First-principles data

[ωB97M-V/SMD//B3LYP-D4] cleavage of the Si–Si bond in the Si cluster model Si(SiH₃)₃-SiH₃ by aqueous NH₂O⁻, microsolvated by 3 extra waters, 1 mol/L etchant, associative route (remark: this method missed its lab check; the change with temperature is unreliable): activation free energy at 80 °C (largest rise from the reactants or any earlier minimum) = 97.8 kJ mol⁻¹, per-bond log10 TST rate (rate in s⁻¹) for 1 M etchant at T = 80 °C = -1.6
[ωB97M-V/SMD//B3LYP-D4] aqueous cleavage of the Si-H bond of Si-H at a corner of a ten-atom cage cut from silicon and capped with H, as on a (111) face (a cluster model of silicon) by acid hydrolysis with H3O⁺, explicit solvation by 3 extra waters, 1 molar etchant, direct channel, not via an adduct (remark: this method missed its lab check; the change with temperature is unreliable; probably too high, as the hydronium must stay beside the bond): activation free energy at 80 °C (largest rise from the reactants or any earlier minimum) = 200.0 kJ mol⁻¹, per-bond log10 TST rate (rate in s⁻¹) for 1 M etchant at T = 80 °C = -16.7, activation free energy at 160 °C (largest rise from the reactants or any earlier minimum) = 216.1 kJ mol⁻¹, per-bond log10 TST rate (rate in s⁻¹) for 1 M etchant at T = 160 °C = -13.1
[ωB97M-V/SMD//B3LYP-D4] aqueous cleavage of the Ge-Ge bond of GeH3-GeH3 (a cluster model of germanium) by NH2O⁻, explicit solvation by 3 extra waters, 1 molar etchant, direct channel, not via an adduct (remark: this method missed its lab check; the change with temperature is unreliable; ωB97M-V's barriers for Ge and SiGe are far above those from measured etch rates): activation free energy at 80 °C (largest rise from the reactants or any earlier minimum) = 122.7 kJ mol⁻¹, per-bond log10 TST rate (rate in s⁻¹) for 1 M etchant at T = 80 °C = -5.3
[ωB97M-V/SMD//B3LYP-D4] the aqueous cleavage of the In-P bond of In(OH)2(H2O)-PH2 (a cluster model of InP) by acid hydrolysis with H3O⁺, no further explicit waters, etchant at 1 mol/L, hydrolysis (remark: this method missed its lab check; the change with temperature is unreliable; the metal has fewer neighbors than in many solids, so may react far more easily than its film; the metal may hold too few waters; with so few waters the barrier may be far off; ωB97M-V's barriers on metals are below measured ones): activation free energy at 80 °C (largest rise from the reactants or any earlier minimum) = 118.8 kJ mol⁻¹, per-bond log10 TST rate (rate in s⁻¹) for 1 M etchant at T = 80 °C = -4.7, activation free energy at 160 °C (largest rise from the reactants or any earlier minimum) = 121.4 kJ mol⁻¹, per-bond log10 TST rate (rate in s⁻¹) for 1 M etchant at T = 160 °C = -1.7
[ωB97M-V/SMD//B3LYP-D4] aqueous-phase reaction of two molecules of HF with the low-k SiCOH model cluster Si(CH₃)₂(OH)–OSi(OH)₃ that breaks the Si–O bond, 3 more waters included explicitly, 1 mol dm⁻³ etchant with its components already associated, proceeds associatively (remark: this method missed its lab check; the change with temperature is unreliable): activation free energy at 80 °C (largest rise from the reactants or any earlier minimum) = 77.4 kJ mol⁻¹, decadic logarithm of the Eyring–Polanyi rate per bond in s⁻¹ at 80 °C with the pre-formed etchant complex at 1 mol dm⁻³ = 1.4
[ωB97M-V/SMD//B3LYP-D4] Si–O bond scission by water in the low-k SiOCH cluster model Si(CH₃)(OH)₂–OSiH₃ under aqueous conditions, in neat water with 6 additional explicit waters, associative route (remark: this method missed its lab check; the change with temperature is unreliable): activation free energy at 80 °C (largest rise from the reactants or any earlier minimum) = 115.6 kJ mol⁻¹, decadic logarithm of the Eyring–Polanyi rate per bond in s⁻¹ at 80 °C in neat water = -4.2, activation free energy at 160 °C (largest rise from the reactants or any earlier minimum) = 133.2 kJ mol⁻¹, decadic logarithm of the Eyring–Polanyi rate per bond in s⁻¹ at 160 °C in neat water = -3.1
[ωB97M-V/SMD//B3LYP-D4] Si(SiH₃)₃-SiH₃ + OH⁻ + N(CH₃)₄⁺ (aqueous Si–Si cleavage, Si cluster model), 3 more waters included explicitly, 1 mol dm⁻³ etchant with its components already associated, proceeds associatively (remark: this method missed its lab check; the change with temperature is unreliable): activation free energy at 80 °C (largest rise from the reactants or any earlier minimum) = 69.6 kJ mol⁻¹, decadic logarithm of the Eyring–Polanyi rate per bond in s⁻¹ at 80 °C with the pre-formed etchant complex at 1 mol dm⁻³ = 2.6
[ωB97M-V/SMD//B3LYP-D4] the aqueous cleavage of the Al-O bond of AlCl2(H2O)-OAl(OH)2(H2O) (a cluster model of Al2O3) by HF, 3 further explicit waters, etchant at 1 mol/L, a path on which the metal first binds the new group (remark: this method missed its lab check; the change with temperature is unreliable; the metal has fewer neighbors than in many solids, so may react far more easily than its film; the metal may hold too few waters; ωB97M-V's barriers on metals are below measured ones; forms with a further bridge, which can be much lower, were left out): activation free energy at 80 °C (largest rise from the reactants or any earlier minimum) = 39.4 kJ mol⁻¹, per-bond log10 TST rate (rate in s⁻¹) for 1 M etchant at T = 80 °C = 7.0
[ωB97M-V/SMD//B3LYP-D4] hydrolysis of the Si–O bond in the SiO₂ cluster model SiF₃-OSiH₃ by H2O in aqueous solution, in neat water with 2 additional explicit waters, associative route (remark: this method missed its lab check; the change with temperature is unreliable): activation free energy at 80 °C (largest rise from the reactants or any earlier minimum) = 41.4 kJ mol⁻¹, decadic logarithm of the Eyring–Polanyi rate per bond in s⁻¹ at 80 °C in neat water = 6.7, activation free energy at 160 °C (largest rise from the reactants or any earlier minimum) = 55.5 kJ mol⁻¹, decadic logarithm of the Eyring–Polanyi rate per bond in s⁻¹ at 160 °C in neat water = 6.3
[ωB97M-V/SMD//B3LYP-D4] the aqueous cleavage of the Si-H bond of Si(OSiH3)2(SiH3)-H (a cluster model of silicon's native oxide) by acid hydrolysis with H3O⁺, 3 further explicit waters, etchant at 1 mol/L, direct path with no adduct (remark: this method missed its lab check; the change with temperature is unreliable; probably too high, as the hydronium must stay beside the bond): activation free energy at 80 °C (largest rise from the reactants or any earlier minimum) = 133.5 kJ mol⁻¹, per-bond log10 TST rate (rate in s⁻¹) for 1 M etchant at T = 80 °C = -6.9, activation free energy at 160 °C (largest rise from the reactants or any earlier minimum) = 149.1 kJ mol⁻¹, per-bond log10 TST rate (rate in s⁻¹) for 1 M etchant at T = 160 °C = -5.0
[ωB97M-V/SMD//B3LYP-D4] Si-Br bond cleavage in Si(SiH₃)₃-Br (cluster model of halogen-etched Si) by aqueous OH⁻, explicit solvation by 3 extra waters, 1 molar etchant, direct channel, not via an adduct (remark: this method missed its lab check; the change with temperature is unreliable; rough, as its top isn't a saddle): activation free energy at 80 °C (largest rise from the reactants or any earlier minimum) = 40.3 kJ mol⁻¹, per-bond log10 TST rate (rate in s⁻¹) for 1 M etchant at T = 80 °C = 6.9
[ωB97M-V/SMD//B3LYP-D4] H₃PO₄-mediated Si–O bond scission in the SiO₂ model cluster Si(OH)F₂-OSiH₃ in water, no further explicit waters, etchant at 1 mol/L, associative path (remark: this method missed its lab check; the change with temperature is unreliable): activation free energy at 80 °C (largest rise from the reactants or any earlier minimum) = 64.6 kJ mol⁻¹, per-bond log10 TST rate (rate in s⁻¹) for 1 M etchant at T = 80 °C = 3.3, activation free energy at 160 °C (largest rise from the reactants or any earlier minimum) = 79.4 kJ mol⁻¹, per-bond log10 TST rate (rate in s⁻¹) for 1 M etchant at T = 160 °C = 3.4
[ωB97M-V/SMD//B3LYP-D4] H₃PO₄-mediated Al–O bond scission in the Al₂O₃ model cluster AlCl₂(H₂O)-OAl(OH)₂(H₂O) in water, plus 3 explicit H2O, etchant conc. 1 M, route beginning with attachment of the incoming group to the metal (remark: this method missed its lab check; the change with temperature is unreliable; the metal has fewer neighbors than in many solids, so may react far more easily than its film; the metal may hold too few waters; ωB97M-V's barriers on metals are below measured ones; forms with a further bridge, which can be much lower, were left out): activation free energy at 80 °C (largest rise from the reactants or any earlier minimum) = 33.9 kJ mol⁻¹, per-bond log10 TST rate (rate in s⁻¹) for 1 M etchant at T = 80 °C = 7.9, activation free energy at 160 °C (largest rise from the reactants or any earlier minimum) = 35.6 kJ mol⁻¹, per-bond log10 TST rate (rate in s⁻¹) for 1 M etchant at T = 160 °C = 8.7
[ωB97M-V/SMD//B3LYP-D4] Si(OH)₃-GeH₃ + H₂SO₅ reaction in water (Si–Ge bond oxidation, cluster model of SiGe), microsolvated by 3 additional waters, 1 M etchant with its components preassociated, oxidation via a stepwise route (remark: this method missed its lab check; the change with temperature is unreliable; ωB97M-V's barriers for Ge and SiGe are far above those from measured etch rates): activation free energy at 80 °C (largest rise from the reactants or any earlier minimum) = 95.2 kJ mol⁻¹, decadic logarithm of the Eyring–Polanyi rate per bond in s⁻¹ at 80 °C with the pre-formed etchant complex at 1 mol dm⁻³ = -1.2, activation free energy at 130 °C (largest rise from the reactants or any earlier minimum) = 105.1 kJ mol⁻¹, decadic logarithm of the Eyring–Polanyi rate per bond in s⁻¹ at 130 °C with the pre-formed etchant complex at 1 mol dm⁻³ = -0.7
[ωB97M-V/SMD//B3LYP-D4] HF-mediated Si–Ge bond scission in the SiGe model cluster SiH₂(GeH₃)-GeH₃ in water, microsolvated by 4 extra waters, 1 mol/L etchant, associative route (remark: this method missed its lab check; the change with temperature is unreliable; a structure keeps a stray imaginary mode; ωB97M-V's barriers for Ge and SiGe are far above those from measured etch rates): activation free energy at 80 °C (largest rise from the reactants or any earlier minimum) = 102.3 kJ mol⁻¹, per-bond log10 TST rate (rate in s⁻¹) for 1 M etchant at T = 80 °C = -2.3
[ωB97M-V/SMD//B3LYP-D4] aqueous oxidation of the Si-P bond of Si(OH)3-PH2 (a cluster model of phosphorus-doped silicon) by H2O2, 1 M etchant, +3 explicit H2O, multi-step oxidation (remark: this method missed its lab check; the change with temperature is unreliable; a lower path may exist): activation free energy at 80 °C (largest rise from the reactants or any earlier minimum) = 125.8 kJ mol⁻¹, per-bond log10 TST rate (rate in s⁻¹) for 1 M etchant at T = 80 °C = -5.7
[ωB97M-V/SMD//B3LYP-D4] the aqueous cleavage of the Si-C bond of SiF3-CH2F (a cluster model of a low-k film, as made or after a plasma) by acid hydrolysis with H3O⁺, 3 further explicit waters, etchant at 1 mol/L, associative path (remark: this method missed its lab check; the change with temperature is unreliable; probably too high, as the hydronium must stay beside the bond): activation free energy at 80 °C (largest rise from the reactants or any earlier minimum) = 182.0 kJ mol⁻¹, per-bond log10 TST rate (rate in s⁻¹) for 1 M etchant at T = 80 °C = -14.0, activation free energy at 160 °C (largest rise from the reactants or any earlier minimum) = 199.4 kJ mol⁻¹, per-bond log10 TST rate (rate in s⁻¹) for 1 M etchant at T = 160 °C = -11.1
[ωB97M-V/SMD//B3LYP-D4] Si–Si oxidation reaction between the HO₂⁻ anion and the SiF₃–SiH₂SiH₃ molecular cluster model of silicon in water, 1 M etchant, +3 explicit H2O, multi-step oxidation (remark: this method missed its lab check; the change with temperature is unreliable; another path, with a much lower barrier, may be taken instead): activation free energy at 80 °C (largest rise from the reactants or any earlier minimum) = 66.5 kJ mol⁻¹, per-bond log10 TST rate (rate in s⁻¹) for 1 M etchant at T = 80 °C = 3.0
[ωB97M-V/SMD//B3LYP-D4] the aqueous cleavage of the Hf-O bond of Hf(OH)3-OZr(OH)3 (a cluster model of doped or mixed HfO2) by HCl, 3 further explicit waters, etchant at 1 mol/L, its parts already together, a path on which the metal first binds the new group (remark: this method missed its lab check; the change with temperature is unreliable; the metal has fewer neighbors than in many solids, so may react far more easily than its film; the metal may hold too few waters; ωB97M-V's barriers on metals are below measured ones; forms with a further bridge, which can be much lower, were left out): activation free energy at 80 °C (largest rise from the reactants or any earlier minimum) = 59.0 kJ mol⁻¹, decadic logarithm of the Eyring–Polanyi rate per bond in s⁻¹ at 80 °C with the pre-formed etchant complex at 1 mol dm⁻³ = 4.1
[ωB97M-V/SMD//B3LYP-D4] oxidation of Si(GeH₃)(SiH₃)(OH)–GeH₃ (SiGe model cluster) at the Si–Ge bond by CH3COOOH(aq), 1 M etchant, +3 explicit H2O, multi-step oxidation (remark: this method missed its lab check; the change with temperature is unreliable; ωB97M-V's barriers for Ge and SiGe are far above those from measured etch rates): activation free energy at 80 °C (largest rise from the reactants or any earlier minimum) = 98.9 kJ mol⁻¹, per-bond log10 TST rate (rate in s⁻¹) for 1 M etchant at T = 80 °C = -1.8
[ωB97M-V/SMD//B3LYP-D4] Si(OH)₃-Si(SiH₃)(GeH₃)₂ SiGe cluster model with its Si-Si bond oxidized by peroxyacetic acid in aqueous solution, 1 M etchant, +3 explicit H2O, multi-step oxidation (remark: this method missed its lab check; the change with temperature is unreliable): activation free energy at 80 °C (largest rise from the reactants or any earlier minimum) = 82.6 kJ mol⁻¹, per-bond log10 TST rate (rate in s⁻¹) for 1 M etchant at T = 80 °C = 0.6
[ωB97M-V/SMD//B3LYP-D4] H₃PO₄-mediated Ga–N bond scission in the GaN model cluster GaCl₂(H₂O)-NHGa(OH)₂(H₂O) in water, plus 3 explicit H2O, etchant conc. 1 M, route beginning with attachment of the incoming group to the metal (remark: this method missed its lab check; the change with temperature is unreliable; the metal has fewer neighbors than in many solids, so may react far more easily than its film; the metal may hold too few waters; ωB97M-V's barriers on metals are below measured ones; forms with a further bridge, which can be much lower, were left out): activation free energy at 80 °C (largest rise from the reactants or any earlier minimum) = 58.8 kJ mol⁻¹, per-bond log10 TST rate (rate in s⁻¹) for 1 M etchant at T = 80 °C = 4.2, activation free energy at 160 °C (largest rise from the reactants or any earlier minimum) = 68.8 kJ mol⁻¹, per-bond log10 TST rate (rate in s⁻¹) for 1 M etchant at T = 160 °C = 4.7
[ωB97M-V/SMD//B3LYP-D4] the aqueous cleavage of the Si-P bond of Si(OH)3-PH2 (a cluster model of phosphorus-doped silicon) by HF, 3 further explicit waters, etchant at 1 mol/L, associative path (remark: this method missed its lab check; the change with temperature is unreliable): activation free energy at 80 °C (largest rise from the reactants or any earlier minimum) = 71.8 kJ mol⁻¹, per-bond log10 TST rate (rate in s⁻¹) for 1 M etchant at T = 80 °C = 2.3
[ωB97M-V/SMD//B3LYP-D4] aqueous cleavage of the Ga-N bond of [Ga(OH)3-NH2]⁻ (a cluster model of GaN in an alkali) by F⁻, plus 3 explicit H2O, etchant conc. 1 M, route beginning with attachment of the incoming group to the metal (remark: this method missed its lab check; the change with temperature is unreliable; continuum solvation is poor at so high a charge; the metal has fewer neighbors than in many solids, so may react far more easily than its film; the metal may hold too few waters; ωB97M-V's barriers on metals are below measured ones): activation free energy at 80 °C (largest rise from the reactants or any earlier minimum) = 52.3 kJ mol⁻¹, per-bond log10 TST rate (rate in s⁻¹) for 1 M etchant at T = 80 °C = 5.1